TiSnSe₄, sheet, +1.5% biaxial strain in its plane by PBEsol => work function Φ 5.8 eV